Simulation summary

## the gas-phase reaction SiMe2(NMe2)2 + H2O → SiMe(NMe2)2(OH) + CH4
ωB97M-V//PBE0-D3(BJ) results
reaction enthalpy at 298 K: -114.8 kJ/mol
Gibbs energy of reaction at 298 K and 1 bar: -113 kJ/mol
Gibbs energy of reaction at 500 K and 1 bar: -111 kJ/mol
Gibbs energy of reaction at 700 K and 1 bar: -110 kJ/mol